Formula & System & Theory & Remark & Result \\
\hline
α-cristobalite SiO2(101) with 4.9 single silanols per nm² & etch step (*O)3SiF + HF(g) + MeOH(g) → (*O)2SiF2 + *OH + CH3OH(g) (HF breaking the Si-O back bond, with MeOH as the proton's relay), 1.63 nm² cell & rev-vdW-DF2//r²SCAN+rVV10 & r2SCAN+rVV10 missed its lab check on barriers & E$_{a}$ (from the adsorbed state) 1.51 eV; barrier height relative to the separated reactants 0.08 eV; backward activation energy E$_{a}$,b (adsorbed products as reference) 0.44 eV \\
H-terminated Si(100)-(2×1), one H per surface dimer atom & reaction HfI4 → HfI3* + I* (opening one of the surface's Si-Si bonds), 1.18 nm² cell & optB88-vdW//r²SCAN+rVV10 & r2SCAN+rVV10 missed its lab check on barriers; a lower path may exist & activation barrier relative to the adsorbed state 2.26 eV; TS energy relative to separated reactants 1.63 eV \\
AlN(10$\bar{1}$0) with every surface Al capped by one NH$_{2}$ and every surface N by one H & reaction N-AlMe2* + N → N-AlMe(CH2)* + NH (hydrogen abstraction by a radical; following N-H* + AlMe3 → N-AlMe2* + CH4; the grafted Al is bonded to one N and one NH2 of the surface), 0.93 nm² cell & rev-vdW-DF2//r²SCAN+rVV10 & not checked against measurements & activation energy E$_{a}$ measured from the adsorbed state 0.61 eV; E$_{TS}$ relative to the separated reactants 0.49 eV; reverse energy barrier from the product state before desorption 0.02 eV; overall ΔE‡ including the desorption step (greatest rise from any state to any that follows it) 0.75 eV \\
bare Ru(0001) & reaction Si(nBu)(OH)3 → C4H11O3Si* + H* (by C-H scission; Si(nBu)(OH)3 = butyltrihydroxysilane), 1.01 nm² cell & optB88-vdW//r²SCAN+rVV10 & r2SCAN+rVV10 missed its lab check on barriers; crowded by its periodic images & activation barrier relative to the adsorbed state 0.67 eV; TS energy relative to separated reactants -0.76 eV \\
H-passivated Ge(111) & reaction SiH3(g) + H* → SiH4(g) (abstraction by a radical) at a surface Ge atom, 1.25 nm² cell & r²SCAN+rVV10 & this method missed its lab check on barriers; no saddle was found; the barrier from the intact adsorbed state is unknown & activation barrier relative to the start of the reaction pathway 0.00 eV \\
otherwise H-passivated Si(001)-2×1 surface & reaction I* + H* → HI(g) (recombinative desorption) at the two atoms of one dimer (Ge-I and Ge-H), 2.36 nm² cell & RPBE//r²SCAN+rVV10 & r2SCAN+rVV10 missed its lab check on barriers; a lower path may exist; a spin crossing wasn't calculated & activation energy 2.16 eV; reverse activation barrier with an intermediate as starting state 0.33 eV; E$_{a}$,overall incl. desorption (largest energy increase from any state to a later one) 2.16 eV \\
β-Si3N4(10-10) with 4.5 NH2 and 4.5 NH per nm² & reaction NH2* + H2S → SH* + NH3 (surface group's replacement), 1.32 nm² cell & rev-vdW-DF2//r²SCAN+rVV10 & not checked against measurements & energy barrier measured from an intermediate 0.92 eV; transition state energy with respect to the isolated reactants 0.44 eV; energy barrier of the reverse surface reaction, from adsorbed products 0.64 eV; E$_{a}$,overall incl. desorption (largest energy increase from any state to a later one) 0.92 eV \\
amorphous Al$_{2}$O$_{3}$ with a surface F density of 7.2 nm⁻² & reaction F* + MoOCl4 → MoOFCl4* (bound by one of its O in the place of that F), 1.11 nm² cell & ωB97M-V//r²SCAN+rVV10 & r2SCAN+rVV10 missed its lab check on barriers; includes a rearrangement of the surface; one patch of a glass that a learned potential made; the slab has a lower form & activation barrier relative to the adsorbed state 1.38 eV \\
glassy Al$_{2}$SiO$_{5}$ & reaction Si-O + NH3 → Si-NH2 + H-O of one molecule with one Si-O bond, at one 1.61 Å bond picked as typical, with the attacked Si bonded to 4 O, and the leaving O to 1 Si and 1 Al at an angle of 150° to the bond & r²SCAN on r²SCAN+rVV10 geometries & barely checked against measurements; a learned potential made the glass; other bonds change too; probably about 0.2 eV too low, to judge by coupled cluster on molecules; the search is unsure in glasses with a metal; the highest of 2 saddles; includes the molecule's move from another atom, where it may react more easily; the attacked bond doesn't fully break; a higher saddle may lie on the way & reaction barrier measured from the molecule's most stable state beside the bond 1.06 eV \\
a-Ta$_{2}$O$_{5}$ (4.7 OH/nm²) after the reaction O-H* + Ru(tmm)(CO)$_{3}$ → O-Ru(CO)$_{3}$(tmm·H)* & reaction Ru(CO)3(tmm·H)* + H2 → Ru(CO)2(tmm·H)(H2)* + CO, 1.27 nm² cell & HSE06-D3(BJ)//r²SCAN+rVV10 & not checked against measurements; a lower path may exist; one patch of a glass that a learned potential made; the slab has a lower form & activation barrier relative to the adsorbed state 1.16 eV; TS energy relative to separated reactants 0.83 eV \\
H-terminated GaN(0001) apart from the reaction site & reaction C2H5* → H* + C2H4(g) (β-hydride elimination; the group's β H atom goes to a surface Ga atom that is two bonds from its site) at two neighbouring top atoms (Ga-C2H5 and Ga-H), H on three top atoms in four, 1.05 nm² cell & HSE06-D3(BJ)//r²SCAN+rVV10 & not checked against measurements & activation energy 1.15 eV; energy barrier of the reverse surface reaction, from adsorbed products 0.18 eV; E$_{a}$,overall incl. desorption (largest energy increase from any state to a later one) 1.86 eV \\
bare bixbyite In$_{2}$O$_{3}$(111) surface & ligand transfer O* + Hacac → O-H* + acac*, which hands acac to a top In atom (originally bonded to 5 O), 1.78 nm² cell & RPBE//r²SCAN+rVV10 & not checked against measurements & E$_{a}$ from the adsorbed state 0.20 eV; TS energy relative to separated reactants 0.43 eV; energy barrier for the back reaction 0.32 eV; overall barrier (largest rise from any state to a later one) 0.43 eV \\
amorphous TiO$_{2}$ surface bearing 4.1 OH groups per nm² & reaction Ru(dmbd)(CO)3 → Ru(dmbd)(CO)2* + CO (Ru(dmbd)(CO)3 = tricarbonyl(2,3-dimethylbutadiene)ruthenium), 1.46 nm² cell & rev-vdW-DF2//r²SCAN+rVV10 & r2SCAN+rVV10 missed its lab check on barriers; one patch of a glass that a learned potential made & activation barrier relative to the adsorbed state 1.74 eV; TS energy relative to separated reactants 0.92 eV \\
hydroxylated monoclinic ZrO2(-111), with 4.5 bridging OH per nm², carrying the product of O-H* + RuCp2 → O-Ru(C5H5)* + CpH & reaction Ru(C5H5)* + H2 → RuH* + CpH, 1.33 nm² cell & ωB97M-V//r²SCAN+rVV10 & not checked against measurements; a lower path may exist; the precursor's own reaction is doubtful & activation barrier relative to the adsorbed state 2.41 eV; TS energy relative to separated reactants 2.30 eV \\
bare TiN(100) surface & reaction Hf(NMe2)4 → Hf(NMe2)3* + NMe2* (Hf(NMe2)4 = tetrakis(dimethylamido)hafnium), 1.16 nm² cell & RPBE//r²SCAN+rVV10 & r2SCAN+rVV10 missed its lab check on barriers; crowded by its periodic images & activation barrier relative to the adsorbed state 1.39 eV; TS energy relative to separated reactants 2.07 eV \\
clean Cu(111) & reaction tBuCOOH → C5H9O2* + H* (by C-H scission; tBuCOOH = pivalic acid), 0.88 nm² cell & RPBE//r²SCAN+rVV10 & r2SCAN+rVV10 missed its lab check on barriers & activation barrier relative to the adsorbed state 2.14 eV; TS energy relative to separated reactants 2.41 eV \\
bare ($\bar{1}$11) surface of monoclinic HfO$_{2}$ & ligand transfer O* + TiF4 → O-TiF3* + F*, which hands F to a top Hf atom (originally bonded to 6 O), 1.31 nm² cell & RPBE//r²SCAN+rVV10 & not checked against measurements; a higher saddle may lie on the way; the barrier may be largely the molecule's release from another site & E$_{a}$ from the adsorbed state -0.06 eV; TS energy relative to separated reactants -0.96 eV; energy barrier for the back reaction -0.07 eV; overall barrier (largest rise from any state to a later one) 0.07 eV \\
bare W(110) & reaction EtOH → C2H5O* + H* (by C-H scission; EtOH = ethanol), 1.13 nm² cell & RPBE//r²SCAN+rVV10 & r2SCAN+rVV10 missed its lab check on barriers & activation barrier relative to the adsorbed state 0.94 eV; TS energy relative to separated reactants 0.70 eV \\
glassy HfSiO$_{4}$ & reaction Hf-O + H2O → Hf-OH + H-O of one molecule with one Hf-O bond, at one 1.98 Å bond picked as typical, with the attacked Hf bonded to 6 O, and the leaving O to 1 Si and 1 Hf at an angle of 134° to the bond & rev-vdW-DF2 on r²SCAN+rVV10 geometries & barely checked against measurements; a learned potential made the glass; other bonds change too; probably about 0.2 eV too low, to judge by coupled cluster on molecules; the search is unsure in glasses with a metal; includes the molecule's move from another atom, where it may react more easily; the attacked bond doesn't fully break & reaction barrier measured from the molecule's most stable state beside the bond 1.59 eV \\
clean Si$_{0.75}$Ge$_{0.25}$(001)-(2×1) strained to Si (−1.0%) & reaction SiH4(g) → SiH3* + H* (dissociative adsorption) at the two atoms of one dimer (bare Si and bare Si), 2.36 nm² cell & HSE06-D3(BJ)//r²SCAN+rVV10 & r2SCAN+rVV10 missed its lab check on barriers; one random arrangement of the alloy & E$_{a}$ from the adsorbed state 0.37 eV; transition state energy with respect to the isolated reactants -0.18 eV; activation energy for the back reaction 2.09 eV \\
H-terminated Si(001)-(2×1) apart from the reaction site, with one subsurface Ga atom directly below the reaction site & reaction B2H6(g) → BH3* + BH3(g) (dissociative adsorption) at the two atoms of one dimer (bare Si and bare Si), 2.36 nm² cell & rev-vdW-DF2//r²SCAN+rVV10 & r2SCAN+rVV10 missed its lab check on barriers; a lower path may exist; no saddle was found & E$_{a}$ from the adsorbed state 1.37 eV; E$_{a}$,overall incl. desorption (largest energy increase from any state to a later one) 1.37 eV \\
clean Co(0001) & reaction WF6 → WF5* + F*, 0.84 nm² cell & r²SCAN+rVV10 & this method missed its lab check on barriers; a higher saddle may lie on the way & activation barrier relative to the adsorbed state 0.09 eV; TS energy relative to separated reactants -0.73 eV \\